When the (20-25) surface of Cs2NaMo3O9F3 (R3) is calculated with r²SCAN+rVV10, the surface energy σ is 0.48 J/m^2.

When the B3CoNb2W (041) surface (Cmcm) is calculated with r²SCAN, the surface energy σ is 3.47 J/m^2.

When the (111) surface of Cs3As7 (F-43m) is calculated with r²SCAN (remark: may be polar), the surface energy σ is 0.06 J/m^2.

We ran r²SCAN+rVV10 on the O6P2Sr (100) surface (P2_1) and found that its surface energy σ is 0.56 J/m^2.

We ran r²SCAN on the KNaO6Ru2 (100) surface (P4/mmm) (remark: may be polar) and found that its surface energy σ is 0.85 J/m^2.

We ran r²SCAN+rVV10 on the HfOSe (110) surface (P2_13) and found that its surface energy σ is 1.00 J/m^2.

We ran r²SCAN+rVV10 on the AsSbSnZn (01-12) surface (R3m) and found that its surface energy σ is 0.59 J/m^2.

When the W2Mo2CH2 (010) surface (Pbam) is calculated with r²SCAN, the surface energy σ is 2.25 J/m^2.

We ran r²SCAN on the O4SiZn2 (001) surface (Fddd) (remark: perhaps lowered by a distortion) and found that its surface energy σ is 0.70 J/m^2.

When the KSb (100) surface (P2_1/c) is calculated with r²SCAN, the surface energy σ is 0.15 J/m^2.

When the NiP2Zn (10-11) surface (P-3m1) (no spin) is calculated with r²SCAN (remark: perhaps lowered by a distortion), the surface energy σ is 0.64 J/m^2.

We ran r²SCAN on the (100) surface of LaMnSiO5 (C2/c) and found that its surface energy σ is 0.48 J/m^2.